DFT results

| formula | symmetry | case | experimental value | theory | remark | surface energy [J/m2] |
|---|---|---|---|---|---|---|
| orthorhombic plumbous fluoride | - | (001) face, 11.5 Å thick layer | - | GGA-PBEsol | - | 0.2 |
| omega-phase titanium | - | (10-10) face, 10.6 Å thick layer | Ti (phase not stated): mean surface energy = 1.7 J/m² (high temperature, printed temperature unit doubtful) | rev-vdW-DF2 | doubtful: it includes the strain energy of another functional's geometry | 2.6 |
| CaC2-II | C2/c | (010) surface, 6.1 Å film | - | GGA-PBEsol | - | 1.0 |
| chalcopyrite CGSe | - | (110) face, 7.8 Å thick layer | - | GGA-PBE | doubtful: it includes the strain energy of another functional's geometry | 0.3 |
| CaGa2 | P63/mmc, No. 194 | (11-20) face, 4.5 Å thick layer | - | GGA-PBE | - | 0.9 |
| alpha-cristobalite silicon(IV) oxide | - | (100) face, 10.2 Å thick layer | SiO2 (phase not stated): mean surface energy = 0.287 J/m² | PET-MAD-S 1.6 (machine-learned potential) | - | 2.2 |
| Al2PAs | R3m, No. 160 | (11-20) face, 3.9 Å thick layer | - | PBE+D3 | doubtful: it includes the strain energy of another functional's geometry | 0.8 |
| W2Mo | Cmmm, No. 65 | (100) face, 9.0 Å thick layer | - | EAM (force field) | - | 2.4 |
| yttrium orthoniobate | P2/c, No. 13 | (001) face, 7.9 Å thick layer | - | MACE-MPA-0+D3(BJ) (machine-learned potential) | - | 1.1 |
| calcium nitride chloride | R-3m, No. 166 | (11-20) face, 7.2 Å thick layer | - | r2SCAN+D3(BJ)-ATM | - | 1.2 |
| NiAs-type CrSb | P63/mmc | (11-20) surface, 8.0 Å film | - | GGA-PBEsol | doubtful: it includes the strain energy of another functional's geometry | 1.2 |
| NiAgCu2 | P4mm, No. 99 | (110) face, 7.6 Å thick layer | - | MACE-MPA-0 (machine-learned potential) | - | 1.2 |
| beta-elemental tin | - | (101) face, 14.2 Å thick layer | Sn (I41/amd): mean surface energy = 0.69 J/m² | WC | doubtful: it includes the strain energy of another functional's geometry | 0.4 |
| GaAlO3 | R3c, No. 161 | (11-20) face, 9.9 Å thick layer | - | MACE-MPA-0 (machine-learned potential) | - | 1.6 |
| Pb2SSe | R-3m, No. 166 | (11-20) face, 4.3 Å thick layer | - | GGA-PBE | - | 0.2 |
| InCu3O2 | R-3m, No. 166 | (0001) face, 6.5 Å thick layer | - | GGA-PBE | - | 0.1 |
| lead zirconate titanate 50/50 | Amm2, No. 38 | (010) face, 12.0 Å thick layer | - | DFT-LDA | doubtful: it includes the strain energy of another functional's geometry | 1.0 |
| aluminium nitride | - | (10-10) face, 5.4 Å thick layer | - | rVV10 | doubtful: it includes the strain energy of another functional's geometry | 2.3 |
| AuAg | R-3m | (11-20) surface, 8.8 Å film | - | PBE+rVV10L | doubtful: it includes the strain energy of another functional's geometry | 1.2 |
| MgZn3O4 | Amm2 | (010) surface, 11.9 Å film | - | SevenNet-0 (machine-learned potential) | - | 2.4 |
| nickel(IV) oxide | I4/m, No. 87 | (110) face, 6.7 Å thick layer | - | GGA-PBEsol | - | 0.8 |
| CdHgTe2 | R3m, No. 160 | (11-20) face, 4.7 Å thick layer | - | PET-OMAD-S (machine-learned potential) | - | 0.2 |
| ZrTaN2 | P-3m1 | (10-10) surface, 10.4 Å film | - | GGA-PBEsol | - | 1.9 |
| Co2ZnSn | P4/mmm, No. 123 | (110) face, 4.3 Å thick layer | - | MACE-MPA-0 (machine-learned potential) | - | 1.0 |
| β-Ga2O3 | C2/m | (100) surface, 17.9 Å film | - | PW91 | doubtful: it includes the strain energy of another functional's geometry | 0.5 |
| PtNiGeSi | Pmn21, No. 31 | (100) face, 5.2 Å thick layer | - | PET-OMat-S (machine-learned potential) | - | 1.2 |
| theta-Al2O3 | C2/m | (100) surface, 5.8 Å film | Al2O3 (phase not stated): mean surface energy = 0.905 J/m² (polycrystal) | MACE-MPA-0 (machine-learned potential) | - | 0.6 |
| monoclinic LiYO2 | P21/c | (010) surface, 9.1 Å film | - | SevenNet-0 (machine-learned potential) | - | 1.3 |
| InAlNSb | P3m1, No. 156 | (11-20) face, 5.8 Å thick layer | - | PET-OMAD-S (machine-learned potential) | - | 0.4 |
| TaW2 | Fmmm, No. 69 | (001) face, 6.8 Å thick layer | - | optB86b-vdW | doubtful: it includes the strain energy of another functional's geometry | 3.7 |
| NaNbO3 | R3c | (11-20) surface, 10.8 Å film | - | GGA-PBE | doubtful: it includes the strain energy of another functional's geometry | 0.8 |
| beta-Sn3N4 | P63/m | (0001) surface, 6.9 Å film | - | PBE+D3 | doubtful: it includes the strain energy of another functional's geometry | 1.6 |